Computed values

crystal & case & method & remark & thermodynamically stable charge state for E$_F$ at the GaN valence band maximum [e] & lowest-energy charge state with the Fermi level at the GaN CBM [e] \\
\hline
O vacancy with added H near the Al$_2$SiO$_5$/GaN(0001) interface & 1.1 Å deep in a-Al$_2$SiO$_5$ on N-face GaN (000$\bar{1}$), interface 2 & r²SCAN & one site in one model; shallow levels aren't counted; the passivant doesn't stay bonded at the defect; includes a wider rearrangement of the stack; its depth differs with its charge & 3 & 1 \\
an N vacancy near the interface of SiO2 on the polar faces of GaN & 3.9 Å into the GaN from interface 1, the Ga face, (0001), of GaN against SiO2 & HISS & one site in one model; shallow levels aren't counted & 3 & -1 \\